DFT results

RbNa2Bi [Pmmn]
functional: PET-OMat-S (machine-learned potential)
volume per atom: 40.0 Å³/atom

Mg8O2AsS5 [Cc], dopant pair: middle
functional: r2SCAN
total spin magnetic moment of the cell: 2 Bohr magnetons
maximum site-projected spin moment: 0.473 Bohr magnetons
defect–defect interaction energy (negative if attractive): -0.115 eV

CrRuFeGe [R3m], indium replacing germanium, 1/8 substitution
functional: PBEsol
unit cell dimension a: 4.121 Å
c: 10.08 Å
doped-site bond distance d_avg, averaged over the 8 nearest neighbours: 2.610 Å
change in average atomic volume: 1.505 %

YZn2Ge2 [Cmcm]
functional: rev-vdW-DF2
remark: doubtful: it includes the strain energy of another functional's geometry
E_f: -0.40 eV atom⁻¹

Sr2RhGa6 [P-3m1], (10-10) slab, 5.2 Å thick layer
functional: PBEsol
calculated energy band gap: 0.00 eV

Zr3IrRh2Zn3 [P-62m], (10-10) slab, 18.8 Å thick layer
functional: r2SCAN+SOC
work function φ: 3.88 eV

Sn2Si5C [I-4]
functional: HSE06
volume per atom: 19.7 Å³/atom

Pb4CdTe5 [C2/m], (100) slab, 3.9 Å thick layer
functional: r2SCAN
γ_surf: 0.33 J/m^2

AgZn5Ga4 [R-3m], neutral silver monovacancy, 40 atoms per supercell
functional: r2SCAN
remark: doubtful: the cell, or its vacuum, may be too small for this result
mean outward relaxation of the nearest neighbours around the defect: -0.079 Å

HfZr4Co5 [P4/mmm], yttrium replacing zirconium (site 1 of 2), 1/16 substitution
functional: MACE-MPA-0 (machine-learned potential)
substitution energy E_sub: 0.37 eV

WRu2Al [Fm-3m], (110) slab, 4.3 Å thick layer
functional: r2SCAN
nearest-neighbor distance averaged over all atoms: 2.497 Å
film thickness t from the outermost nuclear positions: 2.478 Å
minimum interatomic distance: 2.441 Å

RuNi [P3m1], (11-20) surface, 6.6 Å film
functional: PBEsol
N(E) within ~0.2 eV of E_F: 1.742 states/eV per atom